Simulation summary

Task: estimate the r²SCAN result for an O atom (bonded to 1 In and 2 Ga; 2.98 Å from the defect) at an O vacancy holding one H (charge +1; as H on metal; the missing O was bonded to 1 Ga and 2 Zn; nearest metals Ga at 1.7 Å, Zn at 2.0 Å, Ga at 3.0 Å, Zn at 3.1 Å and Ga at 3.7 Å) in a-InGaZnO4 at a low density of 5.53 g/cm³ (remark: not checked against measurements; a learned potential made the glass; without the cell's charged background, about 0.2 eV higher per unit of positive charge; with the core hole its sign may differ).
Answer: O 1s XPS binding energy shift (initial-state approximation) referenced to the mean of all O sites in the defect-free film -0.04 eV and O 1s binding energy shift in the initial-state approximation, relative to the same atom without the defect 0.10 eV

Task: estimate the r²SCAN result for an O atom (bonded to 2 Ga and 1 Zn; 3.72 Å from the defect) (the lower in shift of 2 such) at interstitial H (charge +1; as a hydroxyl; nearest metals Zn at 2.4 Å, Zn at 2.6 Å, Zn at 2.9 Å, In at 2.9 Å and In at 3.4 Å) in amorphous mixed oxide of indium, gallium and zinc in the atomic proportions 1:1:2 (remark: not checked against measurements; a learned potential made the glass; without the cell's charged background, about 0.2 eV higher per unit of positive charge; with the core hole its sign may differ).
Answer: O 1s XPS binding energy shift (initial-state approximation) referenced to the mean of all O sites in the defect-free film -0.18 eV and O 1s binding energy shift in the initial-state approximation, relative to the same atom without the defect 0.18 eV

Task: estimate the r²SCAN result for an O atom (bonded to 1 In, 1 Ga and 2 Zn; 3.58 Å from the defect) at interstitial H (charge +1; as a hydroxyl; nearest metals Zn at 2.3 Å, Zn at 2.5 Å, Zn at 2.5 Å, In at 2.6 Å and In at 2.7 Å) in amorphous mixed oxide of indium, gallium and zinc in the atomic proportions 3:1:2 (remark: not checked against measurements; a learned potential made the glass; without the cell's charged background, about 0.2 eV higher per unit of positive charge; with the core hole its sign may differ).
Answer: O 1s XPS binding energy shift (initial-state approximation) referenced to the mean of all O sites in the defect-free film 0.39 eV and O 1s binding energy shift in the initial-state approximation, relative to the same atom without the defect 0.02 eV

Q: What does r²SCAN give for an O atom (bonded to 2 In and 1 Ga; 3.51 Å from the defect) at an O vacancy (charge +2; the missing O was bonded to 4 In; nearest metals In at 2.1 Å, In at 2.5 Å, In at 2.6 Å, In at 2.7 Å and Zn at 3.6 Å) in amorphous mixed oxide of indium, gallium and zinc in the atomic proportions 2:1:1 (remark: not checked against measurements; a learned potential made the glass; without the cell's charged background, about 0.2 eV higher per unit of positive charge; with the core hole its sign may differ)?
A: The O 1s XPS binding energy shift (initial-state approximation) referenced to the mean of all O sites in the defect-free film is -0.07 eV and the O 1s binding energy shift in the initial-state approximation, relative to the same atom without the defect is 0.23 eV.

Task: estimate the r²SCAN result for an O atom (bonded to 2 In and 1 Zn; to 3 In and 1 Zn without the defect; 3.86 Å from the defect) at an O vacancy holding one H (charge +1; as H on metal; the missing O was bonded to 1 In, 1 Ga and 2 Zn; nearest metals Zn at 2.0 Å, Zn at 2.0 Å, Ga at 2.2 Å, In at 2.9 Å and Zn at 3.1 Å) in amorphous mixed oxide of indium, gallium and zinc in the atomic proportions 2:1:2 (remark: not checked against measurements; a learned potential made the glass; includes a lasting rearrangement of the glass; without the cell's charged background, about 0.2 eV higher per unit of positive charge; with the core hole its sign may differ).
Answer: O 1s XPS binding energy shift (initial-state approximation) referenced to the mean of all O sites in the defect-free film -0.58 eV and O 1s binding energy shift in the initial-state approximation, relative to the same atom without the defect -0.44 eV

Task: estimate the r²SCAN result for an O atom (bonded to 1 In and 2 Ga; 2.55 Å from the defect) at interstitial H (charge +1; as a hydroxyl; nearest metals Ga at 2.6 Å, Zn at 2.6 Å, Ga at 2.6 Å, Ga at 2.9 Å and Ga at 3.3 Å) in amorphous mixed oxide of indium, gallium and zinc in the atomic proportions 2:3:1 (remark: not checked against measurements; a learned potential made the glass; without the cell's charged background, about 0.2 eV higher per unit of positive charge; with the core hole its sign may differ).
Answer: O 1s XPS binding energy shift (initial-state approximation) referenced to the mean of all O sites in the defect-free film -0.04 eV and O 1s binding energy shift in the initial-state approximation, relative to the same atom without the defect 0.43 eV

Task: estimate the r²SCAN result for an O atom (bonded to 3 Ga; 3.13 Å from the defect) at an O vacancy (charge 0; the missing O was bonded to 1 Ga and 3 Zn; nearest metals Zn at 1.5 Å, Ga at 1.5 Å, Zn at 2.0 Å, Zn at 2.3 Å and Zn at 3.4 Å) in amorphous mixed oxide of indium, gallium and zinc in the atomic proportions 1:3:6 (remark: not checked against measurements; a learned potential made the glass; with the core hole its sign may differ).
Answer: O 1s XPS binding energy shift (initial-state approximation) referenced to the mean of all O sites in the defect-free film 0.40 eV and O 1s binding energy shift in the initial-state approximation, relative to the same atom without the defect -0.36 eV

Q: What does r²SCAN give for an O atom (bonded to 4 In; 2.99 Å from the defect) at interstitial H (charge -1; as H on metal; nearest metals In at 1.9 Å, In at 2.0 Å, In at 2.8 Å, In at 2.8 Å and In at 3.3 Å) in amorphous In2O3 (remark: not checked against measurements; a learned potential made the glass; usually not the lowest form at this charge; without the cell's charged background, about 0.2 eV higher per unit of positive charge; with the core hole its sign may differ)?
A: The O 1s XPS binding energy shift (initial-state approximation) referenced to the mean of all O sites in the defect-free film is 0.40 eV and the O 1s binding energy shift in the initial-state approximation, relative to the same atom without the defect is 0.03 eV.

Q: What does r²SCAN give for an O atom (bonded to 3 In and 1 Ga; 3.08 Å from the defect) at an O vacancy (charge 0; the missing O was bonded to 1 In and 2 Ga; nearest metals Ga at 1.5 Å, In at 1.9 Å, Ga at 2.4 Å, Ga at 2.7 Å and Ga at 3.5 Å) in amorphous In-Ga-O with In:Ga = 3:1 (remark: not checked against measurements; a learned potential made the glass; with the core hole its sign may differ)?
A: The O 1s XPS binding energy shift (initial-state approximation) referenced to the mean of all O sites in the defect-free film is 0.14 eV and the O 1s binding energy shift in the initial-state approximation, relative to the same atom without the defect is -0.09 eV.

Q: What does r²SCAN give for an O atom (bonded to 3 Ga; 2.43 Å from the defect) at interstitial H (charge -1; as H on metal; nearest metals Zn at 1.6 Å, Ga at 1.8 Å, Ga at 2.7 Å, Ga at 3.4 Å and Ga at 3.4 Å) in amorphous mixed oxide of indium, gallium and zinc in the atomic proportions 1:4:1 (remark: not checked against measurements; a learned potential made the glass; usually not the lowest form at this charge; without the cell's charged background, about 0.2 eV higher per unit of positive charge; with the core hole its sign may differ)?
A: The O 1s XPS binding energy shift (initial-state approximation) referenced to the mean of all O sites in the defect-free film is -0.55 eV and the O 1s binding energy shift in the initial-state approximation, relative to the same atom without the defect is -0.20 eV.

Task: estimate the r²SCAN result for an O atom (bonded to 3 Ga; 3.87 Å from the defect) at an O vacancy (charge +2; the missing O was bonded to 3 In; nearest metals In at 2.3 Å, In at 2.5 Å, In at 2.7 Å, Ga at 3.3 Å and Ga at 3.9 Å) in amorphous mixed oxide of indium, gallium and zinc in the atomic proportions 1:2:1 (remark: not checked against measurements; a learned potential made the glass; without the cell's charged background, about 0.2 eV higher per unit of positive charge; with the core hole its sign may differ).
Answer: O 1s XPS binding energy shift (initial-state approximation) referenced to the mean of all O sites in the defect-free film 0.63 eV and O 1s binding energy shift in the initial-state approximation, relative to the same atom without the defect 0.01 eV

Task: estimate the r²SCAN result for an O atom (bonded to 1 Ga and 3 Zn; 2.89 Å from the defect) at interstitial H (charge -1; as a hydroxyl; nearest metals Zn at 2.4 Å, Zn at 2.6 Å, Zn at 2.6 Å, Ga at 2.7 Å and In at 2.7 Å) in amorphous mixed oxide of indium, gallium and zinc in the atomic proportions 1:1:4 (remark: not checked against measurements; a learned potential made the glass; the structure isn't a minimum in HSE06; it may ionize in a larger cell; metals trap two of the electrons, and in HSE06 such forms are almost never as stable as charge +1; without the cell's charged background, about 0.2 eV higher per unit of positive charge; with the core hole its sign may differ).
Answer: O 1s XPS binding energy shift (initial-state approximation) referenced to the mean of all O sites in the defect-free film 0.17 eV and O 1s binding energy shift in the initial-state approximation, relative to the same atom without the defect -0.24 eV

Task: estimate the r²SCAN result for an O atom (bonded to 4 Zn; 3.12 Å from the defect) at an O vacancy (charge +2; the missing O was bonded to 1 Ga and 3 Zn; nearest metals Ga at 2.1 Å, Zn at 2.2 Å, Zn at 2.4 Å, Zn at 3.1 Å and Zn at 3.1 Å) in amorphous Ga-Zn-O with Ga:Zn = 1:2 (remark: not checked against measurements; a learned potential made the glass; without the cell's charged background, about 0.2 eV higher per unit of positive charge; with the core hole its sign may differ).
Answer: O 1s XPS binding energy shift (initial-state approximation) referenced to the mean of all O sites in the defect-free film 0.31 eV and O 1s binding energy shift in the initial-state approximation, relative to the same atom without the defect 0.38 eV

Task: estimate the r²SCAN result for an O atom (bonded to 4 In; 3.46 Å from the defect) at an O vacancy holding one H (charge +1; as H on metal; the missing O was bonded to 3 In; nearest metals In at 2.0 Å, In at 2.1 Å, In at 2.8 Å, In at 3.3 Å and In at 3.7 Å) in amorphous In-Zn oxide (In:Zn = 2:1) (remark: not checked against measurements; a learned potential made the glass; without the cell's charged background, about 0.2 eV higher per unit of positive charge; with the core hole its sign may differ).
Answer: O 1s XPS binding energy shift (initial-state approximation) referenced to the mean of all O sites in the defect-free film 0.13 eV and O 1s binding energy shift in the initial-state approximation, relative to the same atom without the defect 0.08 eV

Task: estimate the r²SCAN result for an O atom (bonded to 3 Ga; 3.01 Å from the defect) at interstitial H (charge -1; as a hydroxyl; nearest metals Ga at 2.6 Å, Ga at 2.6 Å, Ga at 2.8 Å, Ga at 2.8 Å and Ga at 2.9 Å) in amorphous Ga2O3 (remark: not checked against measurements; a learned potential made the glass; metals trap two of the electrons, and in HSE06 such forms are almost never as stable as charge +1; without the cell's charged background, about 0.2 eV higher per unit of positive charge; with the core hole its sign may differ).
Answer: O 1s XPS binding energy shift (initial-state approximation) referenced to the mean of all O sites in the defect-free film 0.69 eV and O 1s binding energy shift in the initial-state approximation, relative to the same atom without the defect -0.03 eV

Q: What does r²SCAN give for an O atom (bonded to 1 In and 2 Ga; 3.19 Å from the defect) at an O vacancy holding one H (charge -1; as H on metal; the missing O was bonded to 2 In and 1 Zn; nearest metals In at 1.7 Å, In at 2.1 Å, Zn at 2.1 Å, In at 3.4 Å and In at 3.5 Å) in amorphous mixed oxide of indium, gallium and zinc in the atomic proportions 4:2:3 (remark: not checked against measurements; a learned potential made the glass; metals trap two of the electrons, and in HSE06 such forms are almost never as stable as charge +1; without the cell's charged background, about 0.2 eV higher per unit of positive charge; with the core hole its sign may differ)?
A: The O 1s XPS binding energy shift (initial-state approximation) referenced to the mean of all O sites in the defect-free film is -0.33 eV and the O 1s binding energy shift in the initial-state approximation, relative to the same atom without the defect is -0.15 eV.

Task: estimate the r²SCAN result for an O atom (bonded to 3 Ga; 3.46 Å from the defect) at an O vacancy holding one H (charge +1; as H on metal; the missing O was bonded to 3 Ga; nearest metals Ga at 1.8 Å, Ga at 2.2 Å, Ga at 2.4 Å, Ga at 3.3 Å and Ga at 3.5 Å) in amorphous Ga-Zn-O with Ga:Zn = 5:1 (remark: not checked against measurements; a learned potential made the glass; without the cell's charged background, about 0.2 eV higher per unit of positive charge; with the core hole its sign may differ).
Answer: O 1s XPS binding energy shift (initial-state approximation) referenced to the mean of all O sites in the defect-free film -0.08 eV and O 1s binding energy shift in the initial-state approximation, relative to the same atom without the defect 0.36 eV